revTPSS run on Li2Sr2Mg2O5 (space group P-3m1) (remark: doubtful: it includes the strain energy of another functional's geometry) finished: heat of formation = -2.38 eV atom⁻¹
LDA run on BaHfSi3O9 (space group P-6c2) (remark: doubtful: it includes the strain energy of another functional's geometry) finished: heat of formation = -3.34 eV atom⁻¹
SevenNet-0 (machine-learned potential) run on ordered HfS0.5Se1.5, nanosheet finished: heat of formation = -1.41 eV atom⁻¹
WC run on CuCd2GaTe4 (space group Cm) finished: heat of formation = -0.21 eV atom⁻¹
PBEsol run on ordered SnS0.5Se0.5, nanosheet finished: heat of formation = -0.37 eV atom⁻¹
PET-MAD-S 1.6 (machine-learned potential) run on ZrSi3Ge4 (space group Pm) finished: heat of formation = 0.05 eV atom⁻¹
PET-OMat-S (machine-learned potential) run on Cs3As (space group Fm-3m) finished: heat of formation = -0.21 eV atom⁻¹
SCAN run on PbCaRu2O6 (space group I-42m) (remark: doubtful: it includes the strain energy of another functional's geometry) finished: heat of formation = -1.58 eV atom⁻¹
PBE run on Hf2ZrGeO8 (space group P-4m2) (remark: doubtful: it includes the strain energy of another functional's geometry) finished: heat of formation = -2.89 eV atom⁻¹
MACE-MPA-0 (machine-learned potential) run on CoMn3Te4 (space group C2/m) finished: heat of formation = -0.10 eV atom⁻¹
r²SCAN run on SnGe4Pb (space group P3m1) finished: heat of formation = 0.14 eV atom⁻¹
PBE run on NaLaTi2O6 (space group P4/mmm) (remark: doubtful: it includes the strain energy of another functional's geometry) finished: heat of formation = -3.01 eV atom⁻¹
PET-OMat-S (machine-learned potential) run on Mn6GaBi (space group P-6m2) finished: heat of formation = 0.22 eV atom⁻¹
PBEsol run on CTi2O6 (space group C2) finished: heat of formation = -2.38 eV atom⁻¹
SevenNet-l3i5 (machine-learned potential) run on ZnSi2O5 (space group Cmcm) finished: heat of formation = -2.20 eV atom⁻¹
SevenNet-l3i5 (machine-learned potential) run on AlB7P8 (space group Imm2) (remark: doubtful: it includes the strain energy of another functional's geometry) finished: heat of formation = 0.15 eV atom⁻¹